Si₂* on Ru(10-15)
functional: rev-vdW-DF2
remark: an adsorbate's atoms are at most weakly bonded to each other
minimum bond length from adsorbed-species silicon to surface ruthenium: 2.41 angstrom
d(Si–Si) in the adsorbate: 2.87 angstrom